First-principles data

When the reaction HfCp(OMe)3 → Hf(C5H5)(OMe)2* + OMe* (HfCp(OMe)3 = (cyclopentadienyl)trimethoxohafnium) at a full inhibitor layer of acetic acid (bound by AcOH → C2H3O2* + ½ H2; 7.6 per nm²) on bare Ru(0001) (1.57 nm² cell, gas at 10 Pa) is calculated with transition-state theory on r2SCAN+rVV10 (remark: not checked against measurements; from a constrained structure, not a true saddle; the final products' energy is unknown; the inhibitors move aside, over an unknown barrier; with estimated vibrations), the log10 of the net rate per site in s⁻¹, ignoring competing reactions (150 °C) is -47.8, the log10 of the net rate per site in s⁻¹, ignoring competing reactions (250 °C) is -39.7 and the log10 of the net rate per site in s⁻¹, ignoring competing reactions (350 °C) is -34.2.

When the reaction O-H* + RuCp2 → O-Ru(C5H5)* + CpH (RuCp2 = bis(cyclopentadienyl)ruthenium) on methylated amorphous SiO2 (a model of SiOCH), with 2.8 Si-CH3 and 1.4 OH per nm² (1.45 nm² cell, gas at 10 Pa) is calculated with transition-state theory on ωB97M-V//r2SCAN+rVV10 (remark: r2SCAN+rVV10 missed its lab check on sticking probabilities; a lower path may exist; one patch of a glass that a learned potential made; the slab may have a lower form), the log10 of the net rate per site in s⁻¹, ignoring competing reactions (150 °C) is -20.0, the log10 of the net rate per site in s⁻¹, ignoring competing reactions (250 °C) is -15.8, the log10 of the net rate per site in s⁻¹, ignoring competing reactions (350 °C) is -13.3 and the log10 of the net rate per site in s⁻¹, ignoring competing reactions (450 °C) is -11.4.

We ran transition-state theory on rev-vdW-DF2//r2SCAN+rVV10 on the reaction Hf(NO3)4 → HfN4O12* (with its ring open) at a full inhibitor layer of acetic acid (bound by AcOH → C2H3O2* + ½ H2; 7.4 per nm²), less one molecule per cell, on clean W(110) (supercell area 1.48 nm², p_gas = 10 Pa) (remark: not checked against measurements; a higher saddle may lie on the way; an unconfirmed saddle; the adsorbed precursor is ionized, so this holds only at about one per cell; the inhibitors move aside, over an unknown barrier; with estimated vibrations) and found that its log10 of the net rate per site in s⁻¹, ignoring competing reactions (150 °C) is 4.1, its log10 of the net rate per site in s⁻¹, ignoring competing reactions (250 °C) is 4.0 and its log10 of the net rate per site in s⁻¹, ignoring competing reactions (350 °C) is 2.6.

When the reaction WCl4* + H2 → WHCl3* + HCl on a-Si3N4 with chemisorbed WCl4 (NH2: 4.3 nm⁻², NH: 4.3 nm⁻², formed via N-H* + WCl5 → N-WCl4* + HCl) (supercell area 1.16 nm², p_gas = 10 Pa) is calculated with transition-state theory on optB88-vdW//r2SCAN+rVV10 (remark: not checked against measurements; its edge-sharing tetrahedra may be unusually reactive; one patch of a glass that a learned potential made; the slab has a lower form), the log10 of the net rate per site in s⁻¹, ignoring competing reactions (150 °C) is -11.6, the log10 of the net rate per site in s⁻¹, ignoring competing reactions (250 °C) is -8.9, the log10 of the net rate per site in s⁻¹, ignoring competing reactions (350 °C) is -7.1 and the log10 of the net rate per site in s⁻¹, ignoring competing reactions (450 °C) is -5.8.